Computed values

compound, symmetry, functional, result
ScTaSbO6, #102, DFT-r2SCAN, interband ε2 at 3 eV 0.99; interband ε2 at 5 eV 1.6
Na2ReF7, #15, DFT-r2SCAN, Néel temperature 5.8 K; magnetic ordering temperature in the mean-field approximation 12 K; TCW -13 K; magnon bandwidth W 3.3 meV; maximum spin wave speed c_max 2.0 km s⁻¹; lowest spin-wave speed c_min 0.53 km s⁻¹